First-principles data

Compound & System & Functional & Calculated bandgap energy [eV] & experiment \\
\hline
rutile (TiO2) & +1% biaxial strain in the (001) plane, other dimensions held & GW (G0W0 from PBEsol) & 3.2 & unstrained TiO2 (rutile, P42/mnm): band gap = 3.0 eV (bulk) \\